Relaxed structures from a DFT study of the aqueous equilibrium [Sb(OH)6]⁻ + C6H8O7 ⇌ [Sb(C6H5O7)(OH)3]⁻ + 3 H2O; ligand, in any protonation state: citrate

They can include metastable forms and fragments. Learned potentials proposed many of the starting structures.

A dissolved species (6 C, 8 H, 10 O and 1 Sb atoms, charge -1, singlet), relaxed in B3LYP-D4 in a continuum of water:
25
pbc="F F F"
Sb -0.196 -1.082 1.499
O -0.57 -0.5 -0.396
C 0.28 0.581 -0.773
C 1.657 0.038 -1.19
C 2.392 -0.855 -0.2
O 1.776 -1.327 0.86
O 3.565 -1.151 -0.413
C -0.37 1.317 -1.953
C -1.779 1.825 -1.712
O -2.571 1.066 -0.961
O -2.203 2.856 -2.205
C 0.453 1.532 0.447
O 0.27 0.964 1.607
O 0.767 2.706 0.314
H 1.517 -0.568 -2.1
H 2.331 0.865 -1.457
H -0.433 0.607 -2.795
H 0.257 2.157 -2.272
O 0.459 -1.165 3.359
O -0.382 -3.017 1.141
O -2.098 -0.734 1.935
H -2.052 0.284 -0.622
H 0.496 -2.092 3.65
H -1.277 -3.31 1.387
H -2.288 -0.997 2.852

A dissolved species (6 C, 10 H, 11 O and 1 Sb atoms, charge -1, singlet), relaxed in B3LYP-D4 in a continuum of water:
28
pbc="F F F"
Sb 1.59 0.598 -0.95
O -0.377 0.545 -0.408
C -0.922 -0.139 0.704
C -0.166 -1.449 1.026
C 1.274 -1.277 1.471
O 2.048 -0.473 0.779
O 1.717 -1.879 2.444
C -2.403 -0.453 0.373
C -2.643 -1.179 -0.937
O -1.955 -0.75 -1.988
O -3.464 -2.073 -1.058
C -0.933 0.753 1.978
O -1.604 0.426 2.945
O -0.213 1.85 2.004
H -0.704 -2.001 1.804
H -0.157 -2.068 0.113
H -2.858 -1.034 1.181
H -2.947 0.503 0.292
O 1.579 2.276 0.186
O 3.562 0.637 -1.17
O 1.099 1.628 -2.575
O 1.496 -1.099 -1.983
H -1.286 -0.083 -1.662
H 0.429 2.007 1.23
H 2.447 2.439 0.592
H 3.789 1.136 -1.973
H 1.019 2.573 -2.363
H 0.58 -1.414 -2.057

A dissolved species (6 C, 8 H, 10 O and 1 Sb atoms, charge -1, singlet), relaxed in B3LYP-D4 in a continuum of water:
25
pbc="F F F"
Sb 0.644 -0.945 -1.811
O -0.794 -0.742 -0.436
C -0.485 0.277 0.497
C -1.834 0.697 1.121
C -1.825 1.533 2.392
O -2.501 1.227 3.364
O -1.101 2.639 2.409
C 0.485 -0.273 1.563
C 1.772 -0.927 1.078
O 1.95 -1.191 -0.195
O 2.64 -1.219 1.895
C 0.193 1.45 -0.263
O 0.777 1.131 -1.368
O 0.199 2.601 0.186
H -2.378 -0.227 1.352
H -2.416 1.251 0.366
H -0.056 -1.044 2.136
H 0.774 0.512 2.278
O 2.229 -0.603 -2.938
O 0.613 -2.919 -1.884
O -0.696 -0.617 -3.234
H -0.575 2.739 1.551
H 2.566 -1.444 -3.292
H 0.1 -3.212 -2.657
H -0.28 -0.691 -4.11

A dissolved species with 12 outer waters (6 C, 32 H, 22 O and 1 Sb atoms, charge -1, singlet), relaxed in B3LYP-D4 in a continuum of water:
61
pbc="F F F"
Sb 0.174 -1.027 0.163
O 0.158 0.776 -0.737
C 1.235 1.599 -0.32
C 1.422 2.641 -1.445
C 2.273 3.872 -1.169
O 1.865 4.999 -1.41
O 3.498 3.695 -0.704
C 0.89 2.267 1.028
C 0.391 1.361 2.14
O 0.147 0.103 1.935
O 0.205 1.844 3.266
C 2.486 0.702 -0.148
O 2.25 -0.537 0.095
O 3.633 1.163 -0.219
H 0.422 3.002 -1.714
H 1.847 2.134 -2.325
H 0.089 3.002 0.849
H 1.75 2.826 1.425
O -1.771 -1.171 0.396
O 0.371 -1.904 -1.586
O 0.705 -2.564 1.263
H 3.677 2.718 -0.523
H -2.216 -1.707 -0.314
H -0.002 -2.834 -1.625
H 0.359 -2.486 2.2
O -2.986 -2.596 -1.575
H -3.953 -2.618 -1.633
H -2.664 -2.05 -2.344
O -0.278 -2.54 3.759
H 0.277 -3.06 4.36
H -0.399 -1.666 4.21
O -3.24 0.836 1.488
H -4.17 0.564 1.48
H -2.74 0.054 1.146
O -1.694 -1.118 -3.412
H -0.904 -1.172 -2.836
H -2.036 -0.194 -3.332
O -0.646 -0.134 5.035
H -0.379 0.593 4.423
H -1.587 0.019 5.209
O 0.007 -5.145 0.706
H 0.26 -4.214 0.926
H -0.713 -5.359 1.318
O 0.719 4.543 3.754
H 0.459 4.697 4.674
H 0.531 3.591 3.598
O -0.795 -4.305 -1.778
H -0.592 -4.713 -0.902
H -1.693 -3.923 -1.685
O -2.828 1.39 -3.242
H -2.712 1.702 -2.306
H -3.785 1.295 -3.361
O 2.165 -0.801 -3.34
H 2.097 -1.3 -4.167
H 1.532 -1.24 -2.723
O 4.753 -0.599 -2.329
H 3.843 -0.701 -2.694
H 4.623 -0.029 -1.552
O -2.228 2.199 -0.725
H -2.724 1.815 0.033
H -1.377 1.706 -0.709
